{"compound": "germanium-arsenic-selenium-sulfur glass (19 at.% Ge, 30 at.% As, 14.8 at.% Se and 36.2 at.% S)", "method": "HSE06", "remark": "a learned potential made the glass", "calculated energy gap excluding band tails [eV]": 2.315}
{"compound": "gallium-silicon-tellurium glass (6 at.% Ga, 14 at.% Si and 80 at.% Te)", "method": "HSE06", "remark": "a learned potential made the glass", "calculated energy gap excluding band tails [eV]": 1.466}
{"compound": "amorphous As28Sb11Ge6Se43.5Te11.6", "method": "r2SCAN+D3", "remark": "a learned potential made the glass", "calculated energy gap excluding band tails [eV]": 1.473}
{"compound": "germanium-tellurium-selenium glass (19 at.% Ge, 11.3 at.% Te and 69.7 at.% Se)", "method": "r2SCAN+D3", "remark": "a learned potential made the glass", "calculated energy gap excluding band tails [eV]": 1.620}
{"compound": "gallium-silicon-arsenic-tellurium-selenium glass (8 at.% Ga, 5 at.% Si, 47 at.% As, 8 at.% Te and 32 at.% Se)", "method": "HSE06", "remark": "a learned potential made the glass", "calculated energy gap excluding band tails [eV]": 1.898}
{"compound": "germanium-antimony-tellurium-selenium glass (31 at.% Ge, 21 at.% Sb, 21.6 at.% Te and 26.4 at.% Se)", "method": "HSE06", "remark": "a learned potential made the glass", "calculated energy gap excluding band tails [eV]": 1.364}
{"compound": "amorphous Ge32Sb8Te60", "method": "r2SCAN+D3", "remark": "a learned potential made the glass", "calculated energy gap excluding band tails [eV]": 0.963}
{"compound": "germanium-antimony-tellurium glass (17 at.% Ge, 17 at.% Sb and 66 at.% Te)", "method": "HSE06", "remark": "a learned potential made the glass", "calculated energy gap excluding band tails [eV]": 1.213}
{"compound": "germanium-arsenic-selenium glass (19 at.% Ge, 11 at.% As and 70 at.% Se)", "method": "HSE06", "remark": "a learned potential made the glass", "calculated energy gap excluding band tails [eV]": 2.364}
{"compound": "silicon-arsenic-tellurium-sulfur glass (5 at.% Si, 27 at.% As, 12.2 at.% Te and 55.8 at.% S)", "method": "HSE06", "remark": "a learned potential made the glass", "calculated energy gap excluding band tails [eV]": 2.326}
{"compound": "gallium-germanium-arsenic-tellurium-sulfur glass (9 at.% Ga, 18 at.% Ge, 29 at.% As, 8.8 at.% Te and 35.2 at.% S)", "method": "r2SCAN+D3", "remark": "a learned potential made the glass", "calculated energy gap excluding band tails [eV]": 1.552}
{"compound": "germanium-selenium-sulfur glass (18 at.% Ge, 24.6 at.% Se and 57.4 at.% S)", "method": "HSE06", "remark": "a learned potential made the glass", "calculated energy gap excluding band tails [eV]": 2.955}
{"compound": "amorphous Ge33Te67", "method": "HSE06", "remark": "a learned potential made the glass", "calculated energy gap excluding band tails [eV]": 1.229}
{"compound": "germanium-silicon-arsenic-selenium glass (28 at.% Ge, 11 at.% Si, 18 at.% As and 43 at.% Se)", "method": "HSE06", "remark": "a learned potential made the glass", "calculated energy gap excluding band tails [eV]": 1.903}
{"compound": "germanium-sulfur glass (22 at.% Ge and 78 at.% S)", "method": "HSE06", "remark": "a learned potential made the glass", "calculated energy gap excluding band tails [eV]": 3.341}
{"compound": "germanium-arsenic-antimony-tellurium glass (36 at.% Ge, 8 at.% As, 16 at.% Sb and 40 at.% Te)", "method": "HSE06", "remark": "a learned potential made the glass", "calculated energy gap excluding band tails [eV]": 1.241}
{"compound": "germanium-silicon-arsenic-tellurium glass (5 at.% Ge, 5 at.% Si, 5 at.% As and 85 at.% Te)", "method": "r2SCAN+D3", "remark": "a learned potential made the glass", "calculated energy gap excluding band tails [eV]": 0.948}
{"compound": "arsenic-selenium glass (34 at.% As and 66 at.% Se)", "method": "HSE06", "remark": "a learned potential made the glass", "calculated energy gap excluding band tails [eV]": 2.209}
{"compound": "arsenic-antimony-tellurium glass (40 at.% As, 15 at.% Sb and 45 at.% Te)", "method": "HSE06", "remark": "a learned potential made the glass", "calculated energy gap excluding band tails [eV]": 1.321}
{"compound": "germanium-silicon-tellurium glass (36 at.% Ge, 14 at.% Si and 50 at.% Te)", "method": "HSE06", "remark": "a learned potential made the glass", "calculated energy gap excluding band tails [eV]": 1.423}
{"compound": "gallium-germanium-silicon-tellurium glass (5 at.% Ga, 31 at.% Ge, 16 at.% Si and 48 at.% Te)", "method": "HSE06", "remark": "a learned potential made the glass", "calculated energy gap excluding band tails [eV]": 1.454}
{"compound": "germanium-silicon-selenium-sulfur glass (30 at.% Ge, 15 at.% Si, 49.5 at.% Se and 5.5 at.% S)", "method": "HSE06", "remark": "a learned potential made the glass", "calculated energy gap excluding band tails [eV]": 2.269}
{"compound": "amorphous Ge22As19Si15Se44", "method": "HSE06", "remark": "a learned potential made the glass", "calculated energy gap excluding band tails [eV]": 1.969}
{"compound": "silicon-arsenic-tellurium glass (17 at.% Si, 11 at.% As and 72 at.% Te)", "method": "HSE06", "remark": "a learned potential made the glass", "calculated energy gap excluding band tails [eV]": 1.485}
{"compound": "silicon-antimony-tellurium-sulfur glass (11 at.% Si, 17 at.% Sb, 50.4 at.% Te and 21.6 at.% S)", "method": "HSE06", "remark": "a learned potential made the glass", "calculated energy gap excluding band tails [eV]": 1.556}